## SnSr2 [Fm-3m], temperature: 300, doping: 20
a relaxation time of 10 fs in r2SCAN with spin-orbit coupling results
peak power factor with electrons at 300 K for 10 fs: 9.1 μW/(cm K²)
peak power factor with holes at 300 K for 10 fs: 17.2 μW/(cm K²)

## PaAgSe3 [Cmcm], temperature: 300, doping: 20
a relaxation time of 10 fs in r2SCAN with spin-orbit coupling results
peak power factor with electrons at 300 K for 10 fs: 6.0 μW/(cm K²)
peak power factor with holes at 300 K for 10 fs: 4.0 μW/(cm K²)

## GaPdTiLi [F-43m], temperature: 300, doping: 20
a relaxation time of 10 fs in r2SCAN with spin-orbit coupling results
peak power factor with electrons at 300 K for 10 fs: 20.2 μW/(cm K²)
peak power factor with holes at 300 K for 10 fs: 47.0 μW/(cm K²)

## SnCaBa [Pnma], temperature: 300, doping: 20
a relaxation time of 10 fs in r2SCAN with spin-orbit coupling results
peak power factor with electrons at 300 K for 10 fs: 3.0 μW/(cm K²)
peak power factor with holes at 300 K for 10 fs: 8.4 μW/(cm K²)